Calculated properties

monoclinic Hg2Zn2Se3Te in Cm (-2.4% biaxial strain parallel to (001)) was studied in PET-MAD-S 1.6 (machine-learned potential), where its lowest optical phonon frequency at Γ (imaginary shown as negative) equals 18.40 cm-1. Within DFT-PBEsol, CdHgZnS3 in Pmm2 is found to have a bulk modulus B_0 of 66 GPa.